First-principles data

Crystal	Space group	Case	Functional	Remark	Energy stored in the relaxed damage [eV]
Al2O3	-	recoiling Al atom, corundum structure, bonded to 6 O, 190-atom cell at 0 K, kicked along [0.22 -0.47 0.25 1], 41° from pointing at a bonded neighbour, on a line that passes 0.7 Å from the Al atom 2.6 Å ahead, one trajectory after a recoil of 39.1 eV	PBEsol on r2SCAN geometries	not checked against measurements	3.70
GaP (gallium phosphide)	F-43m	Ga PKA, bonded to 4 P, 144-atom cell at 0 K, kicked along [-1 -0.72 0.65], 11° from pointing at a bonded neighbour, on a line that passes 0.5 Å from the P atom 2.3 Å ahead, one trajectory after a recoil of 17.2 eV	DFT (r2SCAN)	not checked against measurements	3.04
WS2 (tungsten sulfide)	-	W PKA, 2H polytype, bonded to 6 S, 150-atom cell at 0 K, at r2SCAN+rVV10's lattice, kicked along [0.69 0.31 -1 -0.51], 31° from pointing at a bonded neighbour, on a line that passes 1.2 Å from the S atom 2.1 Å ahead, one trajectory after a recoil of 17.2 eV	RPBE on r2SCAN geometries	not checked against measurements	9.38
AlSb (aluminum antimonide)	F-43m	Al PKA, bonded to 4 Sb, 144-atom cell at 0 K, kicked about 3° off [110], 38° from pointing at a bonded neighbour, on a line that passes 0.2 Å from the Al atom 4.4 Å ahead, one trajectory after a recoil of 11.9 eV	RPBE on r2SCAN geometries	not checked against measurements	2.25